First-principles data

crystal & system & functional & remark & C_Q(⁶⁷Zn) [MHz] \\
\hline
a-InGaZnO$_4$ cooled at a rate of 270 × 10¹² K/s & Zn atom (bonded to 4 O; 3.91 Å from the defect) at an O vacancy holding one H (charge -1; as H on metal; the missing O was bonded to 1 In, 1 Ga and 2 Zn; nearest metals Zn at 1.8 Å, In at 2.0 Å, Ga at 2.2 Å, Zn at 2.3 Å and In at 3.4 Å) & LAK on r²SCAN geometries & such values missed their lab check; a learned potential made the glass; it may ionize in a larger cell; metals trap two of the electrons, and in HSE06 such forms are almost never as stable as charge +1; includes a lasting rearrangement of the glass & 15.1 \\